Task: estimate the DFT (PBEsol) result for ThRhP in F4̄3m (remark: doubtful).
Answer: relative permittivity εr (electronic contribution, averaged over directions) 20.05 and isotropically averaged refractive index n(λ → ∞) 4.477

Q: What does DFT (PBEsol) give for GaAlBAs₃ in Cm (remark: doubtful)?
A: The relative permittivity εr (electronic contribution, averaged over directions) is 11.86 and the isotropically averaged refractive index n(λ → ∞) is 3.443.

Q: What does DFT (PBEsol) give for InF3 in Pm-3m (on the lattice of ScF3)?
A: The relative permittivity εr (electronic contribution, averaged over directions) is 2.100, the isotropically averaged refractive index n(λ → ∞) is 1.449 and the birefringence (ne − no) is 0.000.
Experimentally, unstrained InF3 (R-3c) has a refractive index of 1.453 (at 589 nm, only one index listed).

Q: What does AK13 give for Au₂SiSe₃ in Cc?
A: The relative permittivity εr (electronic contribution, averaged over directions) is 9.189 and the isotropically averaged refractive index n(λ → ∞) is 3.031.